First-principles data

Task: estimate the DFT-PBEsol result for the (100) surface of HfTiAg (I4mm) (7.7 Å film).
Answer: D(E) averaged from about 0.2 eV below to about 0.2 eV above E<sub>F</sub> 1.119 states/eV per atom

Q: What does PET-OMat-S (machine-learned potential) give for a (11-20) slab of TaAs (P-6m2) (8.4-Å-thick slab)?
A: The γ<sub>surf</sub> is 1.7 J/m^2.

Q: What does DFT-PBEsol give for Nb<sub>2</sub>LiNaO<sub>6</sub> (R3)?
A: The calculated largest eigenvalue gap in the neighborhood of the Fermi level is 4.055 eV and the calculated energy gap between occupied and unoccupied states is 4.055 eV.

Task: estimate the DFT (LDA) result for Pt<sub>3</sub>S<sub>2</sub>Se<sub>4</sub> (P-3m1).
Answer: D(E) averaged from about 0.4 eV below to about 0.4 eV above E<sub>F</sub> 0.238 states/eV per atom

Q: What does r2SCAN+rVV10 give for MoSeTe (Cm)?
A: The average layer-to-layer distance is 6.896 Å.

Q: What does vdW-DF-C09 give for a (100) slab of Ni<sub>2</sub>SrGe<sub>2</sub> (I4/mmm) (8.3-Å-thick slab)?
A: The D(E) averaged from about 0.2 eV below to about 0.2 eV above E<sub>F</sub> is 0.565 states/eV per atom.

Q: What does DFT-PBE give for an O dopant on a S site in zinc-blende ZnS (F-43m) (1/16 substitution)?
A: The substitution energy E<sub>sub</sub> is -0.7 eV.

Q: What does DFT-PBEsol give for Mn<sub>2</sub>ZnSe<sub>4</sub> (Fd-3m)?
A: The E<sub>f</sub> is -0.4 eV per atom.

Q: What does LDA+U give for MnLi<sub>2</sub>O<sub>2</sub>F (Cc)?
A: The largest atomic spin magnetic moment is 3.727 μB.

Task: estimate the DFT-PBEsol result for GeSi<sub>2</sub>N<sub>4</sub> (R3m).
Answer: lattice constant a 5.580 Å and c 13.74 Å

Q: What does HSE03 give for neutral antisite Ge on the Ti sublattice (site 2 of 2) in GeTi<sub>2</sub>VO<sub>8</sub> (Cmm2) (24-site supercell) (remark: doubtful)?
A: The calculated largest eigenvalue gap in the neighborhood of the Fermi level is 2.325 eV.

Task: estimate the r2SCAN+D3(BJ) result for an ultrathin sheet of BiSbTe<sub>3</sub> (R3m) (1 ML).
Answer: E<sub>f</sub> -0.1 eV per atom

Task: estimate the DFT-PBE result for a (10-10) film of Ru (about 9 Å thick).
Answer: lattice constant a 2.721 Å, lattice parameter b 4.298 Å, average distance from each atom to its closest neighbor 2.621 Å and thickness between the outermost atoms 7.594 Å

Q: What does DFT-PBE give for a (110) slab of SnGe (F-43m) (slab thickness 4.4 Å, H-passivated)?
A: The electron affinity χ is 3.5 eV.

Task: estimate the DFT-PBE result for AlGaInP<sub>3</sub> (P3m1).
Answer: transverse wave speed c<sub>T</sub> in a polycrystalline solid 3.340 km/s and θ<sub>D</sub>^el 390.6 K

Task: estimate the DFT-PBEsol result for a (0001) slab of AlGaO<sub>3</sub> (R-3) (8.9-Å-thick slab).
Answer: ionization potential 6.5 eV

Q: What does DFT-PBE give for Al<sub>10</sub>MoW (P312)?
A: The D(E) averaged from about 0.4 eV below to about 0.4 eV above E<sub>F</sub> is 0.186 states/eV per atom, the isotropic shear modulus μ (Hill approximation) is 97.97 GPa, the Young's modulus (Voigt–Reuss–Hill average) is 232.5 GPa, the c<sub>11</sub> is 239.4 GPa, the c<sub>12</sub> is 60.79 GPa and the c<sub>13</sub> is 59.19 GPa.

Q: What does DFT (LDA) give for a (001) slab of triclinic RuP<sub>4</sub> (18.8-Å-thick slab)?
A: The electron affinity χ is 4.9 eV.

Task: estimate the PBEsol+D3(BJ) result for a Te dopant on a P site in Ga<sub>2</sub>NP (P3m1) (1/9 substitution) (remark: doubtful).
Answer: D(E) averaged from about 0.4 eV below to about 0.4 eV above E<sub>F</sub> 0.080 states/eV per atom

Q: What does DFT-r2SCAN give for a (10-10) slab of w-BN (4.4-Å-thick slab)?
A: The average distance from each atom to its closest neighbor is 1.419 Å, the vertical distance between the film's topmost and bottommost nuclei is 3.463 Å and the closest atom–atom distance is 1.419 Å.

Q: What does DFT-PBE give for a (110) slab of fcc In (10.1-Å-thick slab) (remark: doubtful)?
A: The D(E) averaged from about 0.2 eV below to about 0.2 eV above E<sub>F</sub> is 0.520 states/eV per atom.

Q: What does HSE06@PBE give for Cd2SeTe (R3m)?
A: The calculated min. direct gap is 0.788 eV.

Q: What does DFT-PBE give for Na<sub>2</sub>CO<sub>3</sub> (C2/m)?
A: The E<sub>f</sub> is -1.8 eV per atom.
In experiments on it, the formation enthalpy is -1130.7 kJ/mol (298.15 K).

Task: estimate the RPBE result for a (11-20) slab of CoW (P-6m2) (8.1-Å-thick slab).
Answer: net magnetization 0.3 μB per atom

Q: What does PET-OMat-S (machine-learned potential) give for Ag5PdSn2 (Pmm2)?
A: The average volume per atom is 19 Å3/atom.

Task: estimate the DFT-PBEsol result for a (010) slab of AlInPAs (Pm) (14.3-Å-thick slab).
Answer: average distance from each atom to its closest neighbor 2.435 Å, vertical distance between the film's topmost and bottommost nuclei 12.79 Å and closest atom–atom distance 2.337 Å

Task: estimate the DFT-r2SCAN result for Sn2Pb6Se5Te3 (Pm) (remark: doubtful: it includes the strain energy of another functional's geometry).
Answer: E<sub>f</sub> -0.5 eV per atom

Task: estimate the DFT-PBEsol result for Ca2Cd6SiGe (P4mm).
Answer: D(E) averaged from about 0.4 eV below to about 0.4 eV above E<sub>F</sub> 0.381 states/eV per atom

Task: estimate the DFT-PBEsol result for a (11-20) slab of L11 CuPt (R-3m) (8.1-Å-thick slab).
Answer: average distance from each atom to its closest neighbor 2.571 Å, vertical distance between the film's topmost and bottommost nuclei 6.610 Å and closest atom–atom distance 2.547 Å

Task: estimate the DFT-HSE06 result for a (11-20) slab of InScO<sub>3</sub> (R-3) (10.7-Å-thick slab).
Answer: electron affinity χ 3.6 eV

Q: What does PET-OMAD-S (machine-learned potential) give for AlCu<sub>2</sub>Ag<sub>2</sub> (I4mm)?
A: The lowest q = 0 optical phonon frequency ν<sub>opt</sub> (minus sign if imaginary) is 97.73 cm⁻¹.

Q: What does DFT-PBE give for MnP-type ZrTe (Pnma)?
A: The D(E) averaged from about 0.2 eV below to about 0.2 eV above E<sub>F</sub> is 0.409 states/eV per atom.